Simulation summary

Crystal & Symmetry & System & Theory & Remark & Result \\
\hline
BH₂(ads) on Ir(211) at a preadsorbed hfac coverage of 1.6 nm⁻² & - & 1.82 nm² cell, hfac: hexafluoroacetylacetonate & RPBE//rev-vdW-DF2 & the same calculation in rev-vdW-DF2 missed its lab check on clean surfaces; an adsorbed state may be short-lived; the clean surface's cell may differ in width & weakening of adsorption relative to the clean surface (positive if weaker) 0.36 eV \\
AlN & - & Mo_Al defect, charge +2, spin 1/2, about Cs symmetry, nucleus: N with 1 Mo at 1.95 Å and 3 Al at 1.96 Å, 1.95 Å from the atom with the most spin & DD-PBE0 on HSE06 geometries & - & isotropic hyperfine parameter A_iso of ¹⁴N -2.03 MHz; ¹⁴N dipolar HFCC A_dip (A∥ = A_iso + 2A_dip) 3.25 MHz; quadrupolar coupling constant C_Q for nitrogen-14 -0.82 MHz; Voronoi spin population of the atom 0.054 electrons \\
zinc blende AlP & - & Ca_Al defect & r2SCAN & - & nearest-neighbour Ca–P distance, charge state +1 2.73 Å; Ca displacement from the ideal lattice site, charge state +1 0.94 Å; nearest-neighbour Ca–P distance, charge state 0 2.65 Å; Ca displacement from the ideal lattice site, charge state 0 0.49 Å; nearest-neighbour Ca–P distance, charge state -1 2.63 Å; Ca displacement from the ideal lattice site, charge state -1 0.12 Å \\
reaction Al(iPr-amd)Cl* → AlCl* + iPr-amd* on Al/Cu-terminated θ-CuAl2(101) & - & iPr-amd: N,N'-diisopropylacetamidinate & RPBE//rev-vdW-DF2 & this method puts whole depositions too far uphill & reaction energy for separately adsorbed reactants and products 0.34 eV \\
Ni at the Σ3 (112)[1-10] symmetric tilt grain boundary in fcc Rh & - & substituting for Rh, 2.83 solute atoms per nm² & r2SCAN + Landauer transport & this method missed its lab check on pure metals' clean boundaries; the functionals differ widely on the added resistance; what a magnetic solute adds depends strongly on the functional; the functionals differ on the solute's moment; may not be converged & RA_doped − RA_clean 0.052 fΩ m²; areal resistance 0.419 fΩ m²; mean electron reflection probability 49.2 %; Landauer–Büttiker conductance per unit area 1.174 ×10¹⁵ S/m² \\
amorphous indium gallium zinc oxide with an atomic ratio of In:Ga:Zn = 10:1:1 & - & O atom (bonded to 3 In and 1 Zn; 3.33 Å from the defect) at an O vacancy holding two H (charge +2; as one H on metal and a hydroxyl; the missing O was bonded to 3 In and 1 Ga; nearest metals Ga at 1.8 Å, In at 2.2 Å, In at 2.5 Å, In at 2.8 Å and In at 3.6 Å) & LAK on r2SCAN geometries & such values missed their lab check; a learned potential made the glass; includes a lasting rearrangement of the glass & C_Q (e²qQ/h) of ¹⁷O 1.72 MHz \\
ZnTe & F-43m & Al on Zn's site next to Al on Zn's site, charge 0, Cs symmetry, atom: one of the defect's two Al, with 1 Al and 4 Te as neighbours & r2SCAN & - & ω_E (stiffest axis, all other atoms clamped) 293 cm⁻¹; single-atom vibrational frequency along the axis of intermediate stiffness with all other atoms frozen 291 cm⁻¹; single-atom vibrational frequency in the softest direction with all other atoms frozen 203 cm⁻¹ \\
Mo & Im3̄m & substitutional Cu-S pair (both on Mo sites), 108-site supercell, pair separation 4.59 Å, lattice-site separation 4.46 Å, 2 common host neighbors & RPBE on rescaled r2SCAN geometries & the same calculation in r2SCAN missed its lab check on indium's pairs in Cu and Ag; may not be converged with the k-mesh & binding energy of the complex (positive if association is favoured) -0.014 eV \\
α-cristobalite SiO₂(101) surface with 4.9 single silanol groups/nm² & - & reaction Si-O-H* + LaCp3 → Si-O-La(C5H5)2* + CpH (next cycle's ligand exchange; following O-H* + SiCl4 → O-SiCl3* + HCl and then O-SiCl3* + H2O → O-SiCl2(OH)* + HCl and then O-SiCl2(OH)* + H2O → O-SiCl(OH)2* + HCl and then O-SiCl(OH)2* + H2O → O-Si(OH)3* + HCl; the grafted Si is bonded to one O of the surface), simulation box cross-sectional area: 1.63 nm2 & HSE06-D3(BJ)//r2SCAN+rVV10 & - & computed thin-slab band gap including surface states before the reaction 7.65 eV; ε_HOMO of the starting slab relative to the vacuum level -8.90 eV; energy of the slab's lowest unoccupied state relative to the vacuum level before reaction -1.25 eV; computed transition-state bandgap of the thin slab with surface states included 3.91 eV; computed electronic gap of the thin slab model with its surface states following the reaction and release of any volatile product 4.38 eV; E_HOMO − E_vac of the slab after the reaction step with any gaseous product removed -5.89 eV \\
hydroxylated α-Al2O3(0001), with 15.3 bridging OH per nm² & - & band of the umbrella of CH3 bonded to N (2 modes per cell) at the reacting site before the step O-H* + O-SiMe2(NMe2)* → (O)2SiMe2* + HNMe2 (earlier: SiMe2(NMe2)2 binds at O-H and loses NMe2 as HNMe2), 1.4 nm² cell & rev-vdW-DF2 & such values missed their lab check in r2SCAN+rVV10 & harmonic vibrational frequency (intensity-weighted average) 1395 cm⁻¹ \\
WSi2 & I4/mmm & 0.2 at.% excess W & PBEsol + transition-state theory with r2SCAN vibrations & the same calculation in r2SCAN missed its lab check on diffusion in compounds; may not be converged with the cell's size; a lower path may exist & E_a of W net-transport diffusivity (not tracer) at 300 °C, ⊥ c 1.21 eV; base-10 logarithm of the in-plane (basal) diffusion coefficient of W for net transport rather than tracer motion, in cm²/s, at 100 °C -21.3; base-10 logarithm of the in-plane (basal) diffusion coefficient of W for net transport rather than tracer motion, in cm²/s, at 300 °C -15.6; base-10 logarithm of the in-plane (basal) diffusion coefficient of W for net transport rather than tracer motion, in cm²/s, at 400 °C -14.0 \\
zircon-type ZrSiO₄ & - & V_Si-P_Si pair, charge -3, atom: P with 4 O at 1.53 to 1.55 Å, part of the defect & r2SCAN ΔSCF & such values missed their lab check, which had only other elements & P 2p binding energy minus that of phosphorus substituting for silicon in charge state +1 -1.03 eV; initial-state term of ΔE_B(P 2p) (reference: P on the Si site, defect charge +1) -1.03 eV; P 2p XPS shift due to final-state effects (referenced to phosphorus substituting for silicon in the +1 charge state) 0.00 eV \\